Simulation summary

ordered Mg0.75Cd0.25Te (P-43m), Si at the Cd position, an ordered alloy
functional: r2SCAN+rVV10 with HSE06 band edges
zero phonon line (hole capture at charge 0): 1.48 eV
relaxation energy (hole capture at charge 0): 0.37 eV
mean phonon energy (hole capture at charge 0): 20 meV
lower bound on the Huang Rhys factor (hole capture at charge 0): 18.2
classical barrier to nonradiative capture (hole capture at charge 0): 0.85 eV
emission width at 300 K (hole capture at charge 0): 0.33 eV

baddeleyite-type hafnium(IV) oxide, pair made of Y at the Hf position and W at the Hf position, charge -1, spin 1, about C1 symmetry, nucleus: Hf with 7 O at 2.04 to 2.23 Å, 3.4 Å from the atom with the most spin
functional: r2SCAN on HSE06 geometries
remark: hardly checked against measurements for such a metal; the isotropic part lacks core polarization
isotropic ¹⁷⁷Hf hyperfine coupling a: 5.10 MHz
axial ¹⁷⁷Hf hyperfine coupling b (A∥ = a + 2b): 0.16 MHz